DFT results

NiRh2ZnC (P4/mmm); DFT-r2SCAN; principal EFG component Vzz at the Zn site: -2.06 ×10²¹ V/m²; zinc electric field gradient (EFG) asymmetry parameter: 0.00; absolute value of eQV_zz/h at the zinc nucleus: 6.09 MHz; highest zero-field quadrupole resonance frequency of the Zn nuclei: 1.83 MHz; principal EFG component Vzz at the C site: -0.14 ×10²¹ V/m²; carbon electric field gradient (EFG) asymmetry parameter: 0.00